reaction RhO(cod)* → Rh(cod)* + O* on Rh(111), cod: 1,5-cyclooctadiene; rev-vdW-DF2 (remark: this method missed its lab check); activation energy (E_a) relative to the adsorbed reactant state: 0.11 eV
the reaction CH2NH* → CHNH* + H* on Al-terminated θ-CuAl2(001); r2SCAN+rVV10//rev-vdW-DF2 (remark: the same calculation in rev-vdW-DF2 missed its lab check); activation energy (E_a) relative to the adsorbed reactant state: 1.53 eV; apparent activation energy relative to the gas-phase reactant: -1.31 eV
dissociation of adsorbed CH3N into CH2N* and H* on Si-terminated NiSi2(111); RPBE//rev-vdW-DF2; activation energy (E_a) relative to the adsorbed reactant state: 0.49 eV
splitting of Al(CH3)2BrCl* into Al(CH3)BrCl* and CH3* on the Al3Ti(110) surface with aluminum as the outermost layer; RPBE//rev-vdW-DF2; activation energy (E_a) relative to the adsorbed reactant state: 1.13 eV
reaction Ta(N(CH3)2)3(NH3)* → Ta(N(CH3)2)2(NH3)* + N(CH3)2* on N-terminated ε-TaN(10-11); RPBE//rev-vdW-DF2; activation energy (E_a) relative to the adsorbed reactant state: 0.38 eV
dissociation of CH3CH2CH2* into CH3CH2CH* and H* on the Si-terminated HfSi(210) surface (lattice parameters b < c < a); rev-vdW-DF2 (remark: this method missed its lab check); activation energy (E_a) relative to the adsorbed reactant state: 0.67 eV
the reaction AlHBr2* → AlHBr* + Br* on Al/Sc-terminated Al3Sc(111); r2SCAN+rVV10//rev-vdW-DF2 (remark: the same calculation in rev-vdW-DF2 missed its lab check; the saddle has no imaginary mode on a rigid slab; the saddle is mainly another motion than the bond's breaking); activation energy (E_a) relative to the adsorbed reactant state: 0.06 eV; apparent activation energy relative to the gas-phase reactant: -1.93 eV
MoO2N* → MoO2* + N* on the Mo/N-terminated β-Mo2N(001) surface; optB88-vdW//rev-vdW-DF2 (remark: the same calculation in rev-vdW-DF2 missed its lab check); activation energy (E_a) relative to the adsorbed reactant state: 0.82 eV
elementary step CF3C(O)2CHC(O)CF(O)O* + * → CF3C(O)2CHC(O)CFO* + O* on Cu(111); RPBE//rev-vdW-DF2; activation energy (E_a) relative to the adsorbed reactant state: 0.14 eV
dissociation of adsorbed cyclo[CH(O)CHCHCHCHCH] into adsorbed C6H6 and O on the Ir(111) surface; rev-vdW-DF2 (remark: this method missed its lab check); activation energy (E_a) relative to the adsorbed reactant state: 1.25 eV
reaction cyclo[C(CH2CH3)CHCH(O)CHCHCH]* → PhEt* + O* on Mo(111), PhEt: ethylbenzene; r2SCAN+rVV10//rev-vdW-DF2 (remark: the same calculation in rev-vdW-DF2 missed its lab check); activation energy (E_a) relative to the adsorbed reactant state: 0.32 eV
reaction RuO(dmbd)* → Ru(dmbd)* + O* on Ru(0001), dmbd: 2,3-dimethylbutadiene; optB88-vdW//rev-vdW-DF2 (remark: the same calculation in rev-vdW-DF2 missed its lab check); activation energy (E_a) relative to the adsorbed reactant state: 0.10 eV
reaction AlH2(Cp)* → AlH(Cp)* + H* on Al-terminated Al3Ta(110); RPBE//rev-vdW-DF2 (remark: the top lies below the separated reactants or products); activation energy (E_a) relative to the adsorbed reactant state: 0.68 eV; apparent activation energy relative to the gas-phase reactant: -0.88 eV
the reaction Al(N(CH3)2)3Cl* → Al(N(CH3)2)3* + Cl* on Al/Rh-terminated RhAl(110); RPBE//rev-vdW-DF2; activation energy (E_a) relative to the adsorbed reactant state: 0.64 eV
CHOH* dissociation into CH* and OH* on the Co/Si-terminated CoSi2(110) surface; RPBE//rev-vdW-DF2; activation energy (E_a) relative to the adsorbed reactant state: 0.84 eV
the reaction MoO2I2* → MoOI2* + O* on Si-terminated Mo3Si(110); r2SCAN+rVV10//rev-vdW-DF2 (remark: the same calculation in rev-vdW-DF2 missed its lab check; it probably has a faster way to split); activation energy (E_a) relative to the adsorbed reactant state: 0.79 eV; apparent activation energy relative to the gas-phase reactant: -3.41 eV